Calculated properties

Compound, Space group, Method, Result
tetragonal Mg2AgGa7, No. 115, DFT-r2SCAN, L* 86; redness (a*) -1; CIE 1976 b* coordinate -2; chroma C* 2
cubic CsAg3HfS4, No. 215, r2SCAN+rVV10 shifted to the HSE06 gap, long-wavelength index of refraction 2.14; electronic contribution to the dielectric constant 4.60; index of refraction at 589 nm 2.24; photon energy at which the direct absorption coefficient reaches 1 μm⁻¹ 3.23 eV; theoretical absorption onset relative to the band gap 0.86 eV; photon energy at which the direct absorption coefficient reaches 10 μm⁻¹ 4.31 eV